Calculated properties

formula & symmetry & system & functional & vacuum work function [eV] \\
\hline
PtIn & C2/m & (31-3)-oriented surface, outermost layer In, subsurface In and Pt5In & r2SCAN meta-GGA & 4.58 \\
C15 ZrNi2 & - & (111)-oriented surface, outermost layer Zr, subsurface Ni & r2SCAN meta-GGA & 4.01 \\
NiPtSb4 & P2/m & (100)-oriented surface, outermost layer a half-occupied layer of Pt, subsurface Sb & r2SCAN meta-GGA & 4.71 \\
Ag3VSe3S & R3m & (0001)-oriented surface, outermost layer V, subsurface 3 Se & r2SCAN+rVV10 & 4.89 \\
Sr2Mg17 & P6_3/mmc & (10-11)-oriented surface, outermost layer Mg (out of 3 Mg), subsurface Sr & r2SCAN meta-GGA & 3.37 \\
CeYbS3 & Cmcm & (100)-oriented surface, outermost layer CeYbS3, subsurface CeYbS3 & r2SCAN meta-GGA & 5.03 \\
B2 RuAl & Pm-3m & (100) surface, ending in Al over Ru & r2SCAN meta-GGA & 3.18 \\
Zn3Al5 & P4/mmm & (001)-oriented surface, outermost layer Zn, subsurface Zn and Al & r2SCAN meta-GGA & 4.44 \\